PBE0-D3(BJ) predicts that the gas-phase reaction Al(C2H5)2(CH3O) → Al(C2H5)2 + CH3O (remark: not checked against measurements) has a heat of reaction, ΔH, at 298 K of 453.7 kJ mol⁻¹ and a ΔS_rxn (298 K, 1 bar) of 166 J/(mol K). PBE0-D3(BJ)//ωB97X-D3(BJ) predicts that the gas-phase reaction MoO2Br2 + HOSiH2OSiH2OH → MoO2(OSiH2OSiH2OH)Br + HBr (second reactant: a molecular model of a pair of neighbouring silanols; surface modeled: silica) (remark: not checked against measurements; the new group bends back onto the metal, which a surface may not allow) has a reaction enthalpy ΔH_r (298 K) of -3.0 kJ mol⁻¹. CCSD(T)//PBE0-D3(BJ) predicts that the gas-phase reaction Al(CH3CH(CH2)CH3)2(EtCp) → Al(CH3CH(CH2)CH3)(EtCp)(CH3) + CH3CHCH2 (remark: not checked against measurements) has a heat of reaction, ΔH, at 298 K of 79.8 kJ mol⁻¹. PW6B95-D3(BJ)//ωB97X-D3(BJ) predicts that the oxidative-addition channel of the gas-phase Rh(acac)(CO) + HCl reaction leading to RhH(acac)Cl(CO) (acac: acetylacetonate) (remark: the same calculation in ωB97M-V missed its lab check on transition metals' reaction enthalpies) has a reaction enthalpy ΔH_r (298 K) of -111.5 kJ mol⁻¹.